Calculated properties

formula, space group, functional, direction-averaged CLTE at 300 K (full QHA with r2SCAN) [ppm/K], expt.
La2Zr2O7, Fd-3m, "r²SCAN, fully quasi-harmonic", 10.5, "linear thermal expansion coefficient = 9 10⁻⁶/K (pyrochlore, approximate value)"